Simulation summary

Crystal & Symmetry & Case & Theory & Remark & Result \\
\hline
amorphous HfO$_2$ surface with an OH density of 6.7 nm⁻² & - & (cyclopentadienyl)tris(dimethylamido)hafnium adsorbed on a full inhibitor layer of bis(dimethylamino)dimethylsilane (bound by SiMe2(NMe2)2 + H* → SiC4H12N* + C2H7N; 1.7 per nm²), 1.19 nm² cell, gas at 10 Pa & transition-state theory on HSE06-D3(BJ)//r²SCAN+rVV10 & not checked against measurements; one patch of a glass that a learned potential made; with estimated vibrations & log10 θ$_{eq}$ of the intact molecule at 250 °C, neglecting reactions -7.5 \\
gas-phase ion-pair formation e⁻ + SnMe3(OH) → SnMe3⁺ + OH⁻ + e⁻ & - & - & r²SCAN-D4//ωB97X-D3(BJ) & not checked against measurements & minimum energy thermochemically required for the reaction at 0 K 8.72 eV \\
C & #227 & substitutional H atom (HC), charge +1, H relaxed off the site, no free-carrier scattering & HSE06 (partly with r²SCAN force constants) + T-matrix and Boltzmann transport & the same calculation in r2SCAN missed its lab check on dopants that give free carriers; from a small supercell, whose images affect the defect strongly & concentration of defects at which the phonon thermal conductivity at 300 K falls by 10% 1.8e+18 per cm³; concentration of defects at which the phonon thermal conductivity at 300 K falls by 50% 2.4e+19 per cm³ \\
gas-phase reaction AlCpI2 → AlI2 + Cp & - & - & a collision-limit estimate on PBE0-D3(BJ) with Lindemann falloff & not checked against measurements & log10(k$_{max}$ / s⁻¹) at 300 °C in 100 Pa N$_2$, with k$_{max}$ an upper bound on the rate constant -9.1 \\
gaseous MgCl(OMe) & - & name: chloro(methoxo)magnesium & ωB97X-D3(BJ) & - & Mg–Cl interatomic distance 2.176 Å; Mg–O interatomic distance 1.753 Å; Cl–Mg–O angle 180 degrees \\
W(110) (bare) against a-Si$_3$N$_4$ terminated by NH$_2$ at 4.3 per nm² and NH at 4.3 per nm² & - & initial uptake of bis(diethylamino)silane after the inhibitor aniline (100 Pa; a layer with a one-molecule gap in each cell wherever it stays), precursor at 10 Pa & transition-state theory on rev-vdW-DF2//r²SCAN+rVV10 (no better than guessing on published processes) & this method missed its lab check on sticking probabilities; first steps on ideal surfaces, not a film's selectivity; one patch of a glass that a learned potential made; the slab has a lower form; this approach missed its lab check on selectivity; uptake on W(110) may be too high & orders of magnitude by which uptake on W(110) is faster than on Si$_3$N$_4$ at 150 °C 13.5; orders of magnitude by which uptake on W(110) is faster than on Si$_3$N$_4$ at 250 °C 12.4; orders of magnitude by which uptake on W(110) is faster than on Si$_3$N$_4$ at 350 °C 11.6 \\
low quartz (SiO$_2$) & - & N–Cu defect pair (N$_{\mathrm{O}}$–Cu$_{\mathrm{i}}$), charge -1, spin 1/2, about C1 symmetry & PBEsol on HSE06 geometries & this charge is never the stable one & total spin population on the Cu atoms 0.31 electrons; total spin population on the N atoms 0.04 electrons; total spin population on the O atoms 0.42 electrons; total spin population on the Si atoms 0.22 electrons \\
the aqueous cleavage of the Ge-Si bond of Ge(SiH3)2F-SiH3 (a cluster model of SiGe) by HF2⁻ & - & 3 further explicit waters, etchant at 1 mol/L, direct path with no adduct & PBE0-D3(BJ)/SMD//B3LYP-D4 & this method missed its lab check & ΔG of the reactant complex vs. separated reactants (25 °C) 21.1 kJ mol⁻¹; Gibbs energy of the transition state relative to the separated reactants (Ge-F forms, Si-F forms, Ge-Si breaks and H transfer, 25 °C) 154.3 kJ/mol; Gibbs free energy change from the separated reactants to the product complex at 25 °C 13.2 kJ mol⁻¹ \\
(110)-oriented rock-salt SrO/BaO superlattice & - & 2 and 1 cation planes in turn, stress-free, space group Immm & GGA-PBEsol & not checked against measurements & lowest non-acoustic phonon frequency at the gamma point (24-atom cell, LO-TO splitting omitted) 50 1/cm; highest optic-mode wavenumber at the Brillouin-zone centre (cell of 24 atoms, LO–TO splitting omitted) 436 1/cm \\
Sc-doped monoclinic Hf$_{0.75}$Zr$_{0.25}$O$_2$ (P21/c) with Sc on 6.25% of cation sites and charge-compensating vacancies on 1.56% of O sites & - & stress-free, one quasi-random Hf23Zr7Sc2O63 cell & r²SCAN+rVV10 & - & density 8.803 g cm⁻³; effective polar optical phonon frequency 348 1/cm \\
2H-WSe$_2$ & - & W-site Sc (ScW), in the growth that favours it most, with chemical potentials relative to the elements of -4.95 eV for Sc and -1.83 eV for W & r²SCAN+rVV10 with HSE06 band edges & not checked against measurements & defect formation energy at the valence band maximum (q = 0) 2.39 eV; defect formation energy at the valence band maximum (q = -1) 2.84 eV; defect formation energy at the valence band maximum (q = -2) 3.69 eV; defect formation energy at the valence band maximum (q = -3) 5.10 eV; midgap formation energy 2.09 eV \\
a Si dangling bond (backed by two N and one O) near the interface of Si4O5N2 on Si(001) & - & 4.1 Å into the amorphous Si4O5N2 from interface 1, total charge 0, reaction: Si-Cl + H2O → Si-OH + HCl & r²SCAN + transition-state theory with a kT/h prefactor & one path at one site in one model; an end point may not be fully relaxed; the path dips below its start; not checked against measurements & log10 of the forward rate constant (s⁻¹) from the ZPE-corrected barrier at 125 °C 4.3; log10 of the forward rate constant (s⁻¹) from the ZPE-corrected barrier at 400 °C 8.1 \\
bare Ge(111), with adatoms and rest atoms (2×2) & - & surface Ge atom (bonded to 4 Ge; 1.4 Å below the surface's top heavy atom; one of 9 alike) & r²SCAN on r²SCAN+rVV10 geometries & the real surface's full reconstruction is left out & net Bader charge of the germanium atom in the ground state -0.06 e; q$_{Bader}$(Ge) with the core hole (hole charge included) -0.39 e \\
HfO$_2$ + 6.25 at.% Ti (cation basis), orthorhombic Pbca, antipolar & - & stress-free, one quasi-random Hf30Ti2O64 cell & DFT-LDA & not checked against measurements & pseudocubic short-axis length 4.929 Å; intermediate pseudocubic lattice constant 4.986 Å; longest pseudocubic lattice parameter 5.161 Å \\
H:Si$_{0.5}$Ge$_{0.5}$(100)-(2×1) with both atoms of every dimer singly H-terminated & - & surface Ge atom (bonded to H and 2 Ge, and to Ge of the adsorbate; level with the adsorbate-free surface's top heavy atom) beside reacted GeCl4 (split into Cl3Ge (on Ge) and Cl (on Si)), coverage 0.82 per nm² & r²SCAN+rVV10 & one random arrangement of the alloy; other products may be lower & r(Ge-H) 1.55 Å; d$_{min}$(Ge–Ge) 2.43 Å; largest bonded Ge–Ge distance 2.45 Å; surface–adsorbate Ge–Ge bond distance 2.45 Å \\
the product complex of the gas-phase ligand exchange Ru(C2H5)Cp(CO)2 + AlCl3 → RuCpCl(CO)2 + Al(C2H5)Cl2 & - & singlet & PW6B95-D3(BJ)//ωB97X-D3(BJ) & not checked against measurements & 298 K enthalpy referenced to the isolated reactants -76.3 kJ mol⁻¹ \\